formula & symmetry & method & result \\
\hline
intermetallic Sc$_{5}$Ru$_{4}$Ga & P4/mmm, tetragonal & DFT-r2SCAN & small-sphere absorption in water over the 400–700 nm range 13 μm²/μm³; small-sphere absorption in water over the 700–1350 nm range 9.5 μm²/μm³ \\
manganese iron copper nitride MnFe$_{2}$CuN & P4/mmm, tetragonal & DFT-r2SCAN & Bader partial charge averaged over Mn sites 0.84 e; Bader partial charge averaged over Fe sites 0.60 e; Bader partial charge averaged over Cu sites -0.41 e; Bader partial charge averaged over N sites -1.61 e \\
ScNbIr2Bi2 & Pmn21, #31 & DFT-r2SCAN & zz component of the Sc electric-field-gradient tensor in its principal axis system 1.25 ×10²¹ V/m²; asymmetry parameter of the electric field gradient at Sc 0.03; abs(C$_{Q}$) for Sc 6.66 MHz; highest Sc NQR frequency 1.43 MHz; zz component of the Nb electric-field-gradient tensor in its principal axis system 1.06 ×10²¹ V/m²; asymmetry parameter of the electric field gradient at Nb 0.80 \\
intermetallic La$_{2}$Pd$_{17}$ & R-3m, rhombohedral & DFT-r2SCAN & CIE 1976 lightness 80; CIELAB a* 2; CIELAB b* 2; metric chroma C*$_{ab}$ 3 \\
intermetallic ZrV$_{2}$Mn$_{3}$ & P4/mmm, tetragonal & DFT-r2SCAN & Bader partial charge averaged over Zr sites 0.87 e; Bader partial charge averaged over V sites 0.50 e; Bader partial charge averaged over Mn sites -0.62 e \\
cesium rubidium gallium arsenide CsRb$_{2}$GaAs$_{2}$ & Ibam, orthorhombic & DFT-r2SCAN & r2SCAN band gap without spin-orbit coupling 0.71 eV \\
intermetallic YMgAl & P-62m, hexagonal & DFT-r2SCAN & reflectivity (450 nm) 56 %; reflectivity (550 nm) 64 %; reflectivity (633 nm) 61 %; reflectivity (650 nm) 62 % \\
BrCl$_{6}$Os & C2/c, monoclinic & r²SCAN+rVV10 & NN Os–Cl separation 2.27 Å; NN Br–Cl separation 2.40 Å \\
lithium thorium fluoride LiThF$_{5}$ & I4$_{1}$/a, tetragonal & DFT-r2SCAN & K$_{0}$ 83 GPa \\
intermetallic Ti$_{2}$CoAg & P4/mmm, tetragonal & DFT-r2SCAN & enthalpy of formation -0.1 eV atom⁻¹ \\
C$_{4}$H$_{6}$CaN$_{6}$O$_{8}$P$_{2}$ & P2$_{1}$/c, monoclinic & r²SCAN+rVV10 & intralayer electron effective mass 9.4 mₑ; density of states effective mass for electrons 9.3 mₑ; effective density of states in the conduction band at 300 K 7.2e+20 cm⁻³; CB1–CB2 separation 0.00 eV; hole effective mass m$_{h}$* 24 mₑ; hole mass m$_{h}$ along the layers 22 mₑ \\
aluminum triiodide & P2$_{1}$/c, monoclinic & r²SCAN+rVV10 & calculated band gap 3.4 eV \\